Zr8Re(10-1) (space group C2/m, monoclinic) by DFT-r2SCAN -> γ_surf 1.67 J/m²
trirutile zinc tantalate(100) by DFT-r2SCAN -> γ_surf 1.10 J/m²
ordered ZnIn3.75Ga0.25ON4(010) (space group P1, triclinic) by r2SCAN+rVV10 -> γ_surf 1.56 J/m²
MgGaSbSe(100) (space group Pmm2, orthorhombic) by r2SCAN+rVV10 -> γ_surf 0.69 J/m²